Formula, Space group, System, Method, Remark, Quadrupole coupling eQVzz/h of ²⁷Al [MHz], Net spin on the atom (in its Voronoi cell) [electrons]
wurtzite AlN, P6_3mc, "complex of germanium substituting for aluminum and hafnium substituting for aluminum, charge +1, spin 1/2, about C1 symmetry, nucleus: Al with 4 N at 1.88 to 1.90 Å, 5.3 Å from the atom with the most spin", DD-PBE0 on HSE06 geometries, this charge is never the stable one, 2.53, 0.005